Calculated properties

Crystal & Symmetry & Case & Theory & Remark & Result \\
\hline
Ga$_2$SiSe & No. 122 & (110) slab & band alignment (HSE06, as a correction to r2SCAN+rVV10) & about 0.5 eV less on a face of like energy & HSE06 driving force for water oxidation at pH 7 0.12 eV; lesser of the H₂ and O₂ evolution margins in neutral water at the lowest-energy facet with the HSE06 hybrid functional 0.12 eV \\
CdMgLi$_2$P$_2$ & No. 115 & (100) slab & band alignment (HSE06, as a correction to r2SCAN+rVV10) & about 0.5 eV more on a face of like energy & HSE06 driving force for water oxidation at pH 7 -0.71 eV; lesser of the H₂ and O₂ evolution margins in neutral water at the lowest-energy facet with the HSE06 hybrid functional -0.71 eV \\
double perovskite ScNaCs$_2$F$_6$ & - & (111) slab & band alignment (HSE06, as a correction to r2SCAN+rVV10) & about 1.7 eV more on a face of like energy & HSE06 driving force for water oxidation at pH 7 2.73 eV \\
Zn2Si2As3P & C2 & (11-1) surface & band alignment (HSE06, as a correction to r2SCAN+rVV10) & about 0.3 eV less on a face of like energy & HSE06 driving force for water oxidation at pH 7 0.24 eV; lesser of the H₂ and O₂ evolution margins in neutral water at the lowest-energy facet with the HSE06 hybrid functional 0.24 eV \\